DFT results

We ran GGA-PBEsol on the (0001) surface plane of hexagonal intermetallic CrSn₂ in P6₄22 (12.4 Å film) and found that its surface energy is 0.58 J/m².

We ran PET-OMat-S (machine-learned potential) on the (101) surface of SrNi2Ge2 in I4/mmm (11.5 Å film) and found that its surface energy is 0.92 J/m².

We ran DFT-LDA on the (110) surface plane of orthorhombic Si₃C in Imm2 (12.9 Å film) (remark: doubtful: it includes the strain energy of another functional's geometry) and found that its surface energy is 1.70 J/m².

When the (001) surface of karrooite (MgTi2O5) in Cmcm (4.9 Å film) is calculated with SevenNet-l3i5+D3(BJ) (machine-learned potential), the surface energy is 1.44 J/m².